Calculated properties

crystal  symmetry  system  theory  remark  result
Sr2CoReO6  P2_1/c, monoclinic  (010)-oriented surface, 5.5 Å film  r2SCAN+rVV10  not the ground state; doubtful: it includes the strain energy of another functional's geometry  γ_surf 1.23 J/m2
delafossite AgInO2  -  Re_In, 1 in 7  MS-B86bl  doubtful: it includes the strain energy of another functional's geometry  substitution energy E_sub 2.37 eV
MgRh4Zn2In  P4/mmm, tetragonal  In_Zn⁰ (site 2 of 2), 32-atom cell, from the pure elements  PET-MAD-S 1.6 (machine-learned potential)  -  energy of formation -0.20 eV
HfZr2TiN4  P-6m2, hexagonal  (11-20)-oriented surface, 7.7 Å film  r2SCAN+SOC  -  density of states within about 0.2 eV of the Fermi energy 0.469 states/eV per atom
CdAt2  R-3m, rhombohedral  2D slab, 2 layers  r2SCAN+D3(BJ)  -  cleaving energy 0.23 J/m2
Mg2WRh3  P4/mmm, tetragonal  Au_Rh (next to 8 Mg and 4 Rh), 1 in 12  r2SCAN meta-GGA  -  substitution energy E_sub -0.46 eV
Y2Zn4GaAl3  P-4m2, tetragonal  -  r2SCAN meta-GGA  -  a 4.116 Å; unit-cell edge length c 10.73 Å
Sc2Sb2Se3Te3  Cm, monoclinic  2D slab, 1 layer  r2SCAN+rVV10  -  calculated band gap E_g 0.99 eV
MgZn2S2Se  Imm2, orthorhombic  -  HSE06 hybrid DFT  -  m_e* 0.20 m0
MnPt8  I4/mmm, tetragonal  -  PET-OMat-S (machine-learned potential)  -  bulk modulus K 209 GPa
HfPdZn4  P6/mmm, hexagonal  Li_Zn, 1 in 24  r2SCAN meta-GGA  -  substitution energy E_sub 0.23 eV
ZrAuCu  P-6m2, hexagonal  (11-20)-oriented surface, 6.7 Å film  r2SCAN+SOC  doubtful: it includes the strain energy of another functional's geometry  γ_surf 1.96 J/m2
MnCu3In4  I4/mmm, tetragonal  -  DFT (PBEsol)  -  calculated band gap E_g 0.00 eV
MoSiC2  P-4m2, tetragonal  V_Mo⁰, 32-atom cell, from the pure elements  r2SCAN meta-GGA  -  energy of formation 1.52 eV
Ba2PdCuN  P4/mmm, tetragonal  C_N, 1 in 6  HSE06 hybrid DFT  -  density of states within about 0.4 eV of the Fermi energy 0.222 states/eV per atom
SnSSe  P6_3mc, hexagonal  2D slab, 1 layer  LAK  -  hole effective mass (harmonic mean over directions) 0.414 m0
SnGe2  Cmcm, orthorhombic  -  DFT (PBEsol)  -  density of states within about 0.4 eV of the Fermi energy 0.200 states/eV per atom
CaTiN2  Pmmn, orthorhombic  (100)-oriented surface, 7.2 Å film  HSE06 hybrid DFT  -  EA 1.44 eV
Ba2AgSbO6  I4/m  -  DFT-LDA  doubtful  orientationally averaged electronic relative permittivity ε_r,∞ 7.916; n_∞ (orientational average) 2.813
Nb2O5  P2_1/m, monoclinic  -  MS1  doubtful  hole effective mass (harmonic mean over directions) 3.475 m0
FeCoAs4  P2/m, monoclinic  V_Co⁰, 24-atom cell  HSE06 hybrid DFT  -  density of states within about 0.4 eV of the Fermi energy 0.161 states/eV per atom; spin polarization P close to the Fermi level 13.96 %; total spin moment m_s of the cell 4.172 μB; highest spin magnetic moment among all atomic sites 1.157 μB
Cu5In  P-62m, hexagonal  (10-10)-oriented surface, 11.9 Å film  HISS  doubtful  density of states within about 0.2 eV of the Fermi energy 0.299 states/eV per atom
Ti5WCo4  P4/mmm  -  HSE06 hybrid DFT  doubtful: it includes the strain energy of another functional's geometry  formation energy from the elements -0.05 eV atom⁻¹
Sr2Ni4Ga3Sn  C222, orthorhombic  -  MS-B86bl  -  density of states within about 0.4 eV of the Fermi energy 0.586 states/eV per atom
Ti3Pd3Ge2Si  -  (10-10) thin film, about 11 Å thick (on the ordered crystal's own axes), with Sn for the outermost Ge  HSE06 hybrid DFT  -  density of states within about 0.2 eV of the Fermi energy 0.362 states/eV per atom; spin polarization P close to the Fermi level 3.86 %; highest spin magnetic moment among all atomic sites 1.313 μB
In2GaAl3P6  P3m1, trigonal  Hf_In (site 1 of 2), 1 in 6  MS1  doubtful: the moment doesn't fit the electron count, so bands are partly filled on this k-mesh  total spin moment m_s of the cell 0.504 μB; highest spin magnetic moment among all atomic sites 0.227 μB
CoPt2  P-62m, hexagonal  -  HSE06 hybrid DFT  doubtful: the run may have ended in a false, metastable or unconverged electronic or spin state  density of states within about 0.4 eV of the Fermi energy 0.384 states/eV per atom; spin polarization P close to the Fermi level -40.44 %; highest spin magnetic moment among all atomic sites 2.506 μB
Pd7SnGe2  I4/mmm, tetragonal  -  r2SCAN meta-GGA  -  a 4.030 Å; unit-cell edge length c 19.95 Å; mass per unit volume 10.34 g/cm3; average nearest-neighbor distance 2.565 Å; minimum distance between any two atoms 2.484 Å
Ba2MgAl7  P-4m2, tetragonal  V_Al⁰ (site 3 of 5), 30-atom cell  HSEsol+SOC  -  density of states within about 0.4 eV of the Fermi energy 0.256 states/eV per atom
AuIn3SnSb  Pmm2, orthorhombic  Ga_Sn, 1 in 4  DFT (PBEsol)  -  density of states within about 0.4 eV of the Fermi energy 0.459 states/eV per atom
La2Ir5Ni5  Pmmm, orthorhombic  Pt_Ir (next to 4 Ir and 4 Ni), 1 in 10  HSE03  -  density of states within about 0.4 eV of the Fermi energy 0.612 states/eV per atom
Ca3Ni7Si2  R-3m  -  r2SCAN meta-GGA  -  V/N 14.6 A^3/atom